Calculated properties

Calculations on TiO(TeO3) in Pnma with r2SCAN+D4 yield a theoretical band gap of 2.6 eV.
Calculations on Ni43Au14Al2 in P-3 with DFT-r2SCAN yield a theoretical band gap of 0.0 eV.